First-principles data

| Formula | Space group | Functional | Result |
|---|---|---|---|
| orthorhombic tungsten silicide (W2Si) | Fddd | r²SCAN | real dielectric function ε1(633 nm) 0.11 |
| tetragonal AsFeO4 | I-4 | r²SCAN + SOC | mL(Fe) with spins along the c direction 0.013 Bohr magnetons; orbital moment of Fe for a-axis magnetisation 0.014 Bohr magnetons |